| Formula | Space group | Case | Functional | Remark | Result |
|---|---|---|---|---|---|
| vapor-phase conversion of Ru(CO)<sub>4</sub> into Ru(SiH<sub>3</sub>)<sub>2</sub>(CO)<sub>4</sub> via Si<sub>2</sub>H<sub>6</sub> oxidative addition | - | - | ωB97X-D3(BJ) | - | activation entropy at 298 K and 1 bar (from separated reactants, singlet path) -176.0 J/(mol K); zero-point contribution to the activation enthalpy (from separated reactants, singlet path) 5.9 kJ/mol |
| La-substituted GaN in the layered hexagonal phase, kept flat, with La at 8.33% cation-site occupancy | - | on a wurtzite-phase (0001) template at -1% epitaxial strain, single quasirandom Ga<sub>44</sub>La<sub>4</sub>N<sub>48</sub> supercell | DFT (r2SCAN) | not checked against measurements | lattice constant a 3.224 Å; lattice constant c 5.720 Å |
| bare RuAl(110) surface | - | surface Ru atom (bonded to H, 6 Al and 4 Ru; level with the adsorbate-free surface's top heavy atom; one of 2 alike) beside intact adsorbed Ti(NMe2)4, surface concentration Γ = 1.00 nm⁻² | RPBE ΔSCF on r2SCAN+rVV10 geometries | its lab check passed, but had no case like this; its calibration, in a metal, may not carry over | core-level Ru 3d5/2 binding energy (from the Fermi level, calibrated to one measured line) 278.56 eV |
| hole-induced peroxide defect (self-trapped holes, net charge +2) in amorphous In-Ga-Zn oxide of atomic ratio In:Ga:Zn = 2:1:1 | - | on atoms within a few Å of an O site at the top of the valence band, originally bonded to Zn at 1.92 Å, Zn at 1.98 Å, Zn at 2.09 Å, In at 2.13 Å, Fermi level at the conduction band minimum, against the perfect film | hybrid DFT (HSE06) | a learned potential made the glass; not checked against measurements, and a related check on crystals missed; one site in one model | formation energy (charge +2) 3.04 eV |
| BN | F-43m | As on B's site, neutral, 1e20 defects/cm³ | HSE06 (partly with r2SCAN force constants) + T-matrix and Boltzmann transport | the same calculation in r2SCAN missed its lab check; from a small supercell, whose images affect the defect strongly | mean phonon-defect scattering rate (3 THz) 1.1 ns⁻¹; mean phonon-defect scattering rate (4 THz) 4.8 ns⁻¹; mean phonon-defect scattering rate (6 THz) 120 ns⁻¹; mean phonon-defect scattering rate (8 THz) 430 ns⁻¹; mean phonon-defect scattering rate (12 THz) 230 ns⁻¹; mean phonon-defect scattering rate (16 THz) 170 ns⁻¹ |
| gallium nitride (GaN) | - | complex formed by substitutional Si on the Ga site and the Ga vacancy, charge +1, spin 3/2, about C1 symmetry, nucleus: N with 3 Ga at 1.92 to 1.94 Å, 3.6 Å from the atom with the most spin, mean of 2 alike | hybrid DFT (HSE06) | a state with opposed spins is lower; the ground state is unsure | net p spin on the atom (in its PAW sphere) 0.546 electrons |
| (CH<sub>3</sub>)<sub>3</sub>CNH<sub>2</sub>(ads) → (CH<sub>3</sub>)<sub>3</sub>CNH(ads) + H(ads) on hexagonal MoSi<sub>2</sub>(10-11) (Si termination) | - | - | r2SCAN+rVV10//rev-vdW-DF2 | not checked against measurements | reaction energy (each species adsorbed separately) -0.66 eV |
| the reaction MoOCl3* → MoOCl2* + Cl* on Si-terminated Mo3Si(110) | - | - | RPBE//rev-vdW-DF2 | the top lies below the separated reactants or products | activation barrier from the adsorbed reactant -0.19 eV; energy of the transition state relative to the gas-phase reactant -1.38 eV |